[r²SCAN] trigonal W4S3Se5 (space group P3m1, No. 156), P3m1 site ordering, fraction of unlike pairs = 10% (remark: doubtful: it includes the strain energy of another functional's geometry): configurational energy relative to the ordered P3m1 structure containing 30% unlike pairs = 2.801 meV per atom